{"compound": "gas-phase HfH2Cl2···BH3 adduct formed prior to ligand exchange to HfH3Cl and BH2Cl", "system": "singlet", "method": "ωB97M-V//ωB97X-D3(BJ)", "remark": "not checked against measurements", "enthalpy at 298 K relative to the separated reactants [kJ/mol]": -221.4}
{"compound": "gas-phase Rh(CH3)2Cl···Al(CH3)3 adduct formed prior to ligand exchange to Rh(CH3)3 and Al(CH3)2Cl", "system": "singlet", "method": "PBE0-D3(BJ)//ωB97X-D3(BJ)", "remark": "not checked against measurements", "enthalpy at 298 K relative to the separated reactants [kJ/mol]": -108.2}